Computed values

| Compound | Symmetry | Method | Remark | Result |
|---|---|---|---|---|
| ZnZrF6 | R-3 | HSE | - | average volume per atom 16.4 Å³ per atom |
| NpS | Pm-3m | PBEsol+D3(BJ) | - | Debye temperature (elastic) 283.5 K |
| PdSn3P4 | Pc | MS2 | doubtful: it includes the strain energy of another functional's geometry | E_f 0.02 eV atom⁻¹ |
| Nb4Al | Fmmm | r²SCAN | - | E_f -0.13 eV atom⁻¹ |